With r2SCAN+U, we obtain for BaCaCuO3 (C2/m) a total magnetic moment per atom of 0.00 μB per atom.
Calculations on Mn6CoRu5 (Immm) with r2SCAN meta-GGA yield a total magnetic moment per atom of 1.65 μB per atom.
Calculations on MnZnSb (P21/m) with r2SCAN meta-GGA yield a total magnetic moment per atom of 0.00 μB per atom.
Calculations on K2CaNiF6 (Fm-3m) with r2SCAN+U yield a total magnetic moment per atom of 0.00 μB per atom.